* Sc5P4S (space group I4/mmm), at p = 9 GPa: PET-OMAD-S (machine-learned potential) volume 16.5 Å³/atom
* Sc2FeVO6 (space group R3), -0.8% biaxial strain in the (0001) plane: PBEsol (remark: doubtful) volume 10.5 Å³/atom
* NiCo3 (space group R-3m), +3% (0001) biaxial strain: PBEsol volume 10.8 Å³/atom
* Bi4SiSe8 (space group F-43m): SevenNet-0 (machine-learned potential) volume 31.5 Å³/atom
* HgCd3S2Te2 (space group Pm): MACE-MPA-0 (machine-learned potential) volume 31.4 Å³/atom
* CBrAs (space group R3m), -0.5% (0001) biaxial strain: PET-OMat-S+D3(BJ) (machine-learned potential) volume 28.2 Å³/atom
* Ba5Si (space group P4/mmm): PET-OMat-S (machine-learned potential) volume 52.6 Å³/atom
* CuAgBr6 (space group R-3): r2SCAN volume 27.0 Å³/atom
* NiPdZr4 (space group I422): r2SCAN volume 19.2 Å³/atom
* CuLi3Cl4 (space group R3m): PET-MAD-S 1.6+D3(BJ) (machine-learned potential) volume 19.5 Å³/atom
* CdNb2Ti (space group P42/mmc): PBEsol volume 17.7 Å³/atom
* ZnCd4S5 (space group R3m), +0.8% (0001) biaxial strain: Stillinger-Weber (force field) volume 24.0 Å³/atom
* Ni7Si (space group P-6m2): PBEsol volume 10.4 Å³/atom
* NiZrO3 (space group R-3): PBEsol volume 11.1 Å³/atom
* Mo3WTa (space group Cm): EAM (force field) volume 16.1 Å³/atom
* CuNi2Mn3 (space group P3m1): PET-OMat-S (machine-learned potential) volume 10.9 Å³/atom
* PbMgRbCs (space group Ama2): PET-MAD-S 1.6 (machine-learned potential) volume 48.4 Å³/atom
* Ba2CdIn7 (space group P-4m2): mBEEF volume 30.0 Å³/atom
* PdCs2F3Br (space group Amm2), -2.25% (001) biaxial strain: HSE06 volume 26.8 Å³/atom
* Ir7Ti5 (space group P-3m1): PBEsol volume 15.5 Å³/atom
* MnFe2Si3 (space group Cmmm): r2SCAN+rVV10 volume 13.1 Å³/atom
* AlRhRuTi (space group F-43m), +1.2% (110) biaxial strain: HSE06 volume 13.9 Å³/atom
* AlRu3Ti4 (space group Pmmm): r2SCAN volume 14.8 Å³/atom
* Ta2IrAl5 (space group C2/m), +1.2% uniaxial strain along [010]: r2SCAN volume 15.8 Å³/atom
* C2Cl6Se (space group P21/m), at p = 3 GPa: r2SCAN+D3(BJ) volume 21.3 Å³/atom
* TaGeNi12Ga2 (space group I4/mmm), -3% (001) biaxial strain: PET-MAD-S 1.6 (machine-learned potential) volume 10.9 Å³/atom
* CoNi3 (space group P63/mmc), +1.2% (0001) biaxial strain: PET-OMat-S (machine-learned potential) volume 11.0 Å³/atom
* CoFe6Mn (space group P4/mmm): SevenNet-l3i5 (machine-learned potential) volume 11.4 Å³/atom
* PdFr2F6 (space group Fm-3m): r2SCAN volume 21.5 Å³/atom
* C2N2O6S2 (space group C2/c), at p = 6 GPa: HSE06+D3(BJ) volume 10.5 Å³/atom
* CrTiAs2 (space group Pmc21): r2SCAN (remark: doubtful) volume 17.4 Å³/atom
* Zr3PtS6Se2 (space group P3m1): HSE06+D3 volume 23.1 Å³/atom